DFT results

With HSE06-D3(BJ)//r2SCAN+rVV10, we obtain for the etch step (*O)2SiF2 + ClF3(g) → (*O)SiF3 + *OClF2 (ClF3 breaking the Si-O back bond; once the site has reacted with 1 HF) on amorphous SiO2 surface bearing 4.1 OH per square nanometer (central Si with r(Si–F) = 1.57, 1.58 Å and r(Si–O) = 1.60, 1.61 Å before reaction, scissile bond 1.61 Å, A_cell = 1.45 nm²) (remark: one patch of a glass that a learned potential made; one site of one small amorphous model; the surface is metastable, as it has a lower form) a calculated pre-reaction bandgap of the thin slab with surface states of 7.42 eV, an E_HOMO − E_vac of the slab before reaction of -8.96 eV, a vacuum-aligned LUMO level of the starting slab of -1.54 eV, a calculated thin-slab energy gap at the reaction saddle point, taking surface states into account of 3.68 eV and a calculated band gap of the thin slab with adsorbed products, including surface states of 5.18 eV.